| Formula | Space group | Method | Result |
|---|---|---|---|
| Cs2ReO3Cl3 | Pnma, no. 62 | r2SCAN+rVV10 | K/G 2.27; longitudinal sound velocity 2.58 km s⁻¹; transverse elastic wave velocity v_t 1.36 km s⁻¹; average sound velocity 1.52 km s⁻¹; Debye temperature (Θ_D) 155 K; glass limit of κ_lat 0.35 W/m-K |
| MnFeIr2 | P4/mmm, no. 123 | r2SCAN | shear modulus G 131 GPa; Young's modulus (Y) 331 GPa; Poisson's ratio (μ) 0.26; ρ 15.2 g/cm^3; bulk modulus 233 GPa; Ranganathan–Ostoja-Starzewski anisotropy index 0.76 |